Formula, Symmetry, Case, Method, Highest principal long-wave refractive index, Energy of the single oscillator that stands for its dispersion [eV]
tetragonal calcium titanate perovskite, -, -, "r²SCAN with the gap of HSE06, with independent particles", 2.23, 7.4
ZrSr6O8, "Fm-3m, cubic", -, "r²SCAN with the gap of HSE06, with independent particles", 1.81, 9.8
Sc2GeTe4, R-3m, -, "r²SCAN with the gap of HSE06, with independent particles", 3.78, 2.9
W2GaNaO8, "C2/c, monoclinic", -, "r²SCAN with the gap of HSE06, with independent particles", 1.83, 10.0
palmierite-type Nb2Ba3O8, -, -, "r²SCAN with the gap of HSE06, with independent particles", 1.93, 9.9
Ba3Sn2O7, I4/mmm, -, "r²SCAN with the gap of HSE06, with independent particles", 1.98, 9.1
In5RbS8, "C2/m, monoclinic", -, "r²SCAN+rVV10 with the gap of HSE06, with independent particles", 2.53, 5.5
SrGeB2O6, "R-3, rhombohedral", -, "r²SCAN with the gap of HSE06, with independent particles", 1.73, 12.7
Lu2TeO6, P42/mnm, -, "r²SCAN with the gap of HSE06, with independent particles", 1.97, 10.3
MgZr2O5, Cmcm, -, "r²SCAN with the gap of HSE06, with independent particles", 1.93, 10.2
ordered Hg0.25Zn0.75Te, "Pmn21, orthorhombic", -, "r²SCAN+rVV10 with the gap of HSE06, with independent particles", 2.86, 4.4
chalcopyrite LiGaTe2, I-42d, -, "r²SCAN+rVV10 with the gap of HSE06, with independent particles", 2.62, 4.7
MoZn3N4, "Pmn21, orthorhombic", -, "r²SCAN with the gap of HSE06, with independent particles", 2.63, 6.1
ordered InSe0.25S0.75, "Pmn21, orthorhombic", -, "r²SCAN+rVV10 with the gap of HSE06, with independent particles", 2.67, 4.4
PbSiO4, P3121, -, "r²SCAN with the gap of HSE06, with independent particles", 1.91, 7.3
PbTi(BO3)2, R-3, -, "r²SCAN with the gap of HSE06, with independent particles", 2.10, 7.7
TaHfSrNaO6, "Pc, monoclinic", -, "r²SCAN with the gap of HSE06, with independent particles", 2.00, 9.2
alpha-alumina, -, -, "r²SCAN with the gap of HSE06, with independent particles", 1.71, 15.1
cubic BaTiO3, Pm-3m, -, "r²SCAN with the gap of HSE06, with independent particles", 2.31, 6.9
CdI2-type germanium diiodide, "P-3m1, trigonal", gap: HSE06, "r²SCAN with the gap of HSE06, with independent particles", 2.92, 4.4
tetraindium triselenide, "Pnnm, orthorhombic", -, "r²SCAN+rVV10 with the gap of HSE06, with independent particles", 3.83, 1.8
Hf4Ba5S13, "I4/mmm, tetragonal", -, "r²SCAN+rVV10 with the gap of HSE06, with independent particles", 2.65, 4.6
chalcopyrite zinc silicon arsenide, -, -, "r²SCAN with the gap of HSE06, with independent particles", 3.24, 4.2
In2TeS4, "I4/m, tetragonal", -, "r²SCAN with the gap of HSE06, with independent particles", 2.79, 4.8
ReLi5N4, "Pmmn, orthorhombic", -, "r²SCAN+rVV10 with the gap of HSE06, with independent particles", 2.25, 6.9
ordered LiTa0.25Nb0.75O3, "R3, rhombohedral", -, "r²SCAN with the gap of HSE06, with independent particles", 2.17, 8.1
YLa3O6, "R-3, rhombohedral", -, "r²SCAN with the gap of HSE06, with independent particles", 1.93, 9.9
HgTeO4, "C2/c, monoclinic", gap: own, "r²SCAN, with independent particles", 2.19, 6.8
strontium arsenate, "R-3m, rhombohedral", -, "r²SCAN with the gap of HSE06, with independent particles", 1.77, 12.0
GaBiO3, "Pcca, orthorhombic", gap: own, "r²SCAN, with independent particles", 2.26, 6.6
HP-bismuth oxide, -, -, "r²SCAN with the gap of HSE06, with independent particles", 2.45, 6.2
Bi3SbO7, "P-1, triclinic", -, "r²SCAN with the gap of HSE06, with independent particles", 2.27, 7.4